compound; space group; system; functional; remark; ionisation energy [eV]
BaCa2P2 (10-11) surface; No. 164; -; r²SCAN; -; 3.34
InGa2N3 (010) surface; No. 36; -; r²SCAN; -; 5.61
SrIn12O19; P63/mmc; (10-10) surface; r2SCAN+rVV10; -; 5.39
Na3LiWO5 (110) surface; No. 2; -; r²SCAN; -; 5.20
Na3Y3(BO3)4; P63mc; (10-10) surface; r2SCAN+rVV10; -; 5.44
kutnahorite (CaMn(CO3)2); -; (10-14) face; r2SCAN+U; -; 5.73
CdBeSe2 (102) surface; No. 122; -; r2SCAN+rVV10; -; 6.13
Mg5ZnO6; C2/m; (10-1) surface; r2SCAN+U; -; 5.04
sodium tantalum oxide (01-18) surface; No. 167; -; r²SCAN; -; 7.16
Ca2ZrTiSi2O10; P-1; (110) surface; r²SCAN; -; 6.82
In4SeS3 (010) surface; No. 31; -; r2SCAN+rVV10; -; 5.44
Er3Au3Sb4 (110) surface; No. 220; -; r2SCAN+rVV10; 4f levels left out; 4.67
Ga2SbP (110) surface; No. 122; -; r²SCAN; -; 5.09
Ag3SnTe3 (100) surface; No. 14; -; r2SCAN+rVV10; -; 5.43
Mg3MnTe4 (114) surface; No. 115; -; r²SCAN; -; 5.81
lanthanum stannate (010) surface; No. 2; -; r²SCAN; -; 5.63
Li5NbO5 (010) surface; No. 12; -; r²SCAN; -; 5.73
CaHgO2; R-3m; (01-12) surface; r²SCAN; -; 5.44
NaSbTe2; R-3m; (10-14) surface; r2SCAN+rVV10; -; 4.71
chalcopyrite lithium indium ditelluride (110) surface; -; -; r2SCAN+rVV10; -; 5.84
Bi2MgMnO6 (11-1) surface; No. 14; -; r²SCAN; -; 5.11
GePo2O6 (011) surface; No. 14; -; r²SCAN; -; 6.65
MgFeO(BO3) warwickite (210) surface; -; -; r2SCAN+U; -; 6.27
Nd3FeO6 (110) surface; No. 36; -; r2SCAN+U; 4f levels left out; 4.73
strontium tetraborate (010) surface; No. 31; -; r2SCAN+rVV10; -; 6.29
RbMnO2 (010) surface; No. 2; -; r²SCAN; -; 2.43
TiNb3O6 (10-11) surface; No. 148; -; r²SCAN; -; 4.63
Mn3TeO6; R-3; (21-31) surface; r²SCAN; -; 4.78
MgHg3Se4 (100) surface; No. 215; -; r2SCAN+rVV10; -; 5.82
chalcopyrite magnesium silicon arsenide (110) surface; -; -; r2SCAN+rVV10; -; 5.49
sodium aurate (110) surface; No. 63; -; r2SCAN+rVV10; -; 4.78
zinc tantalate (110) surface; No. 136; -; r²SCAN; -; 7.88